Simulation summary

* V_O near the Al2O3/Al0.25Ga0.75N(0001) interface, interface 2, Al0.25Ga0.75N (000-1) (N face)/amorphous Al2O3, d = 2.9 Å into the Al2O3, site bonded to 3 Al atoms: r2SCAN (remark: one site in one model; a metastable level in HSE06; the same calculation in HSE06 missed its lab check) +1/0 trap level above the Al0.25Ga0.75N valence band edge 1.10 eV